First-principles data

LiAs3O8 in P2_1/c by r²SCAN+rVV10 => V/N 9 Å^3/atom
Na23Ag(CN2)12 in Cm by r²SCAN => V/N 13 Å^3/atom
Zr2CsOTe2 in P4/mmm by r²SCAN+rVV10 => V/N 28 Å^3/atom
Ni2GeTc2TeO14 in P-31c by r²SCAN+U+rVV10 => V/N 12 Å^3/atom
RhPrS3 in Cmcm by r²SCAN => V/N 19 Å^3/atom
Nb5Ru3O16 in Cmm2 by r²SCAN => V/N 11 Å^3/atom
Ba5K2S2 in P-3m1 by r²SCAN+rVV10 => V/N 53 Å^3/atom
Al4Au2Os2Co in I4mm by r²SCAN => V/N 14 Å^3/atom
Hf2V6O19 in I4/m by HSE => V/N 18 Å^3/atom
AlCdLiP2 in P-4m2 by r²SCAN => V/N 19 Å^3/atom
AlPd5Na2I2Cl2 in I4/mmm by r²SCAN+rVV10 => V/N 22 Å^3/atom
(NH4)4KMgZn6In2F21 in C2 by r²SCAN => V/N 9 Å^3/atom